Simulation summary

compound	symmetry	case	experimental value	functional	remark	result
β-Li₃Sb(111) surface	-	-	Li3Sb (α, Na3As type, P63/mmc): ionisation energy = 3.9 eV (photoemissive threshold)	r2SCAN+rVV10	-	valence band maximum below the vacuum level 3.1 eV
Sn₆Mn₆Sm	P6/mmm, hexagonal	-	-	r2SCAN meta-GGA	-	ρ 7.63 g/cc; signed distance to the hull of all other phases (positive above) 7 meV atom⁻¹; DOS at EF 0.55 per eV per atom
Ni2Ge	Pnma	-	-	r2SCAN meta-GGA	-	ρ 9.10 g/cc; signed distance to the hull of all other phases (positive above) 4 meV atom⁻¹; cohesive energy (E_coh) 4.64 eV atom⁻¹; DOS at EF 0.51 per eV per atom
Ti2B3	Cmcm	-	-	r2SCAN meta-GGA	-	K0 240 GPa
Cu₄Zr₃Ge₂(20-21) surface	P-62m, hexagonal	-	-	r2SCAN meta-GGA	-	surface energy 1.9 J/m^2
Bi3MnNb12O36	P1	-	-	HSEsol	the magnetic order is undecided	maximum on-site magnetic moment 3.29 μ_B; volume magnetization μ0M 0.07 T
PdMgLiSb	F-43m, cubic	-	-	r2SCAN meta-GGA	-	ρ 6.09 g/cc; signed distance to the hull of all other phases (positive above) 204 meV atom⁻¹; cohesive energy (E_coh) 2.98 eV atom⁻¹; DOS at EF 0.08 per eV per atom
MoNaO₃	P2₁/c, monoclinic	-	-	r2SCAN+U	-	formation energy from the elements -2.1 eV atom⁻¹
SnRhK	P4/nmm, tetragonal	-	-	r2SCAN meta-GGA	-	K0 25 GPa
Li2MnF4	C2/c	-	-	r2SCAN+U	-	ρ 3.16 g/cc; signed distance to the hull of all other phases (positive above) 35 meV atom⁻¹
IrFe₃Sc₂	R-3m, rhombohedral	-	-	r2SCAN meta-GGA	-	mean linear thermal expansion coefficient at 300 K within the full quasi-harmonic approximation (r2SCAN) 8.6 ppm/°C; r²SCAN fraction of the positive part of CTE(300 K) compensated by modes with γi < 0 0.00 %
Ba2SrIn2O6	I4/mmm	(001) surface	-	r2SCAN meta-GGA	-	valence band maximum below the vacuum level 4.1 eV